* α-cristobalite SiO₂(101) surface with 4.9 single silanols/nm², etch step (*NH)SiF(CH3)2 + HF(g) → *NH2 + SiF2(CH3)2(g) (HF breaking the last Si-N back bond), 1.63 nm² surface cell: r²SCAN+rVV10 E_HOMO (slab, before reaction, vs. vacuum) -7.14 eV, energy of the lowest unoccupied state of the initial slab, referenced to vacuum -1.13 eV, top of the slab's occupied states relative to vacuum at the end of the step, with any evolved gas removed -7.45 eV, slab LUMO energy vs. vacuum after reaction, with any gas-phase product removed -1.41 eV